compound  case  method  remark  lowest segregation energy relative to the same kind of site in bulk RuAl (negative if bound) [eV]
Σ3 (111) symmetric tilt grain boundary about the [1-10] axis in CsCl-type RuAl, with W substituting for Ru  boundary loaded with 1.62 solute atoms per nm²  RPBE  not checked against measurements  -0.79